First-principles data

* ScInGa2Se6 (P-3m1), neutral Ga_Sc, 40-atom supercell, referenced to the pure elements: LDA (remark: doubtful: it includes the strain energy of another functional's geometry) ΔEf 2.54 eV